Calculated properties

- Br8 K1 Pu2 Sn1 (P2/m): r²SCAN+rVV10 saturation magnetization 0.30 T, spin polarization P at the Fermi energy 100 %
- La1 Na1 O8 Tc2 (I-4): r²SCAN shifted to the HSE06 gap computed onset–gap separation (E_onset − E_gap) 0.26 eV, energy at which direct absorption first reaches 10 per micrometre 1.88 eV, absorption coefficient at 589 nm from direct transitions 0.66 per μm, ideal solar conversion efficiency of a 0.5 micron thick PV cell without phonon-assisted absorption 19.6 %